We ran DFT (PBEsol) on a (110) surface slab of aluminium arsenide (thickness of about 14 Å, with substitution of the outermost As by P) and found that its EA is 4.7 eV.

We ran PBEsol+D3(BJ) on a 2D form of CaH2O2 [P-3m1, #164] (3-layer stack) and found that its EA is 1.0 eV.

We ran DFT-LDA on a neutral Cu vacancy defect (site 2 of 2) in BaCu3O4 [Cmmm, #65] (supercell size: 32 atoms, reference: pure elements) (remark: doubtful) and found that its formation enthalpy is 1.3 eV.

When the (11-20) face of lonsdaleite germanium (H-terminated 4.1 Å slab) is calculated with SCAN, the EA is 2.7 eV.

When the (110) surface of CdHgTe2 [Pmc21] (8.0 Å film) is calculated with r2SCAN meta-GGA, the γ_surf is 0.2 J m⁻².

We ran PBE+D3(BJ) on TeSe3O12 [P-1, #2] and found that its electron effective mass is 0.68 m_e.

When a neutral Sn vacancy defect (next to 3 Si and 1 Sn) in Sn3Si5 [Cmm2, #35] (silicon-rich, 32 atoms/cell) is calculated with PET-OMat-S (machine-learned potential), the formation enthalpy is 2.2 eV.

We ran HSEsol on a P dopant on an O site in cadmium monoxide [Fm-3m, #225] (1 of 16 replaced) (remark: doubtful) and found that its total magnetization of the cell is 0.249 Bohr magnetons and its max. atomic spin moment ms is 0.045 Bohr magnetons.

When the (111) surface of Na2Te [Fm-3m] (8.2 Å film) is calculated with r2SCAN meta-GGA, the theoretical direct gap Eg,dir is 2.894 eV.

When the (100) face of Si5C [I-4m2, #119] (H-terminated 5.3 Å slab) is calculated with PBE+D3, the EA is 3.7 eV.

When HfTiZrSe4Te2 [Cm, #8] is calculated with DFT-LDA (remark: doubtful: it includes the strain energy of another functional's geometry), the ΔE_mix vs. C2/m Hf2ZrSe4Te2 and C2/m Ti2ZrSe4Te2 is 5.925 meV per atom.

When Heusler NbRu2Al is calculated with WC, the near-Fermi-level density of states (DOS, window half-width ≈ 0.4 eV) is 0.123 states/eV per atom.